DFT results

chalcopyrite ZnSiN<sub>2</sub> was studied in DFT (PBEsol), where its formation energy equals -0.90 eV/atom.

monoclinic ZnGa<sub>2</sub>Se<sub>2</sub>S<sub>2</sub> [C2] was studied in r2SCAN meta-GGA, where its theoretical energy gap equals 1.98 eV.

MgAg2PbS4 [P-42m] was studied in DFT (PBEsol), where its electronic density of states near the Fermi level (within about 0.2 eV) equals 0.223 states/eV per atom, its Voigt–Reuss–Hill shear modulus equals 13.41 GPa, its isotropic Young's modulus in the Voigt–Reuss–Hill (VRH) scheme equals 37.36 GPa, its elastic stiffness c11 equals 67.60 GPa, its elastic stiffness c12 equals 53.06 GPa and its elastic stiffness c13 equals 53.44 GPa.

Within DFT (PBEsol), cubic CdV<sub>2</sub>O<sub>4</sub> [Fd-3m] (remark: not the ground state) is found to have a lowest q = 0 optical phonon frequency ν<sub>opt</sub> (minus sign if imaginary) of -124.4 1/cm.

orthorhombic InGa<sub>2</sub>PAs<sub>2</sub> [Imm2] was studied in PET-OMAD-S (machine-learned potential), where its volume per atom equals 23.6 Å3/atom.

tetragonal OsGaAl [I4mm] was studied in MN12-SX, where its theoretical minimum vertical band gap equals 2.096 eV.

Sb4Se3 [Pnma] (at 0.5 GPa) was studied in r²SCAN+D3(BJ), where its theoretical energy gap equals 1.25 eV.

Bi4As2Se3 [P-3m1] (-2% uniaxial strain along [1-100]) was studied in SevenNet-l3i5+D3(BJ) (machine-learned potential) (remark: without LO-TO splitting), where its highest-frequency Γ mode without LO–TO splitting equals 186 1/cm.

Within PET-OMat-S (machine-learned potential), cubic MnIrCoGe [F-43m] (at 3 GPa) is found to have a lowest q = 0 optical phonon frequency ν<sub>opt</sub> (minus sign if imaginary) of 170.4 1/cm.

cubic ordered Sc<sub>3</sub>Si<sub>0.5</sub>Ge<sub>0.5</sub>C [Fm-3m] was studied in DFT (PBEsol), where its longitudinal sound speed in the polycrystalline material equals 7.808 km s⁻¹, its transverse wave speed c<sub>T</sub> in a polycrystalline solid equals 4.863 km s⁻¹ and its Θ<sub>D</sub> (elastic) equals 621.7 K.

Within DFT (PBEsol), orthorhombic PNSe [I2<sub>1</sub>2<sub>1</sub>2<sub>1</sub>] (remark: without LO-TO splitting) is found to have a highest-frequency Γ mode without LO–TO splitting of 1074 1/cm.

monoclinic PbSi<sub>7</sub> [Cm] was studied in r2SCAN meta-GGA (remark: without LO-TO splitting), where its highest-frequency Γ mode without LO–TO splitting equals 507 1/cm.

Within DFT (PBEsol), Ti3NbC2 [R-3m] is found to have a volume per atom of 13.1 Å3/atom.

Zn5S4Te [I-4m2] was studied in r2SCAN meta-GGA, where its volume per atom equals 21.2 Å3/atom.

Within OFR2, tetragonal MoRh<sub>3</sub>Zn<sub>2</sub> [P4/mmm] is found to have a theoretical energy gap of 0.00 eV.

Within PET-OMat-S (machine-learned potential), hexagonal Ti<sub>2</sub>RuNiAl<sub>2</sub> [P-6m2] is found to have a formation energy of -0.50 eV/atom.

TiV5 [P2/m] was studied in HSE06 hybrid DFT, where its electronic density of states near the Fermi level (within about 0.4 eV) equals 1.100 states/eV per atom.

tetragonal Ti<sub>2</sub>RhPt [P4/mmm] was studied in r2SCAN meta-GGA, where its lattice parameter a equals 4.048 Å, its c-axis length equals 3.666 Å, its D<sub>calc</sub> equals 10.88 g/cc, its average nearest-neighbor distance equals 2.731 Å and its avg. distance from Ti to its 12 NNs equals 2.774 Å.

trigonal ordered ZnSe<sub>0.5</sub>Te<sub>0.5</sub> [P3m1] (at 0.5 GPa) was studied in HSE06 hybrid DFT, where its theoretical minimum vertical band gap equals 1.464 eV. When ZnSe0.5Te0.5 (alloy, F-43m) at ambient pressure is measured, the band gap is 2.3 eV.

Ag2HgSnS2Se2 [Fmm2] was studied in HSE12s, where its theoretical energy gap equals 0.75 eV.

monoclinic Na<sub>2</sub>HgSiS<sub>3</sub>Se [Cm] was studied in DFT (PBEsol) (remark: without LO-TO splitting), where its highest-frequency Γ mode without LO–TO splitting equals 533 1/cm.

Pd5Ag4 [I4/mmm] was studied in EAM (force field), where its volume per atom equals 15.6 Å3/atom.

orthorhombic TaTiCN [Imm2] was studied in LDA+SOC, where its theoretical energy gap equals 0.00 eV.

Within r2SCAN meta-GGA, tetragonal ordered PbTi<sub>0.5</sub>Hf<sub>0.5</sub>O<sub>3</sub> [P4mm] is found to have an average nearest-neighbor distance of 2.064 Å and a lattice parameter a of 4.003 Å.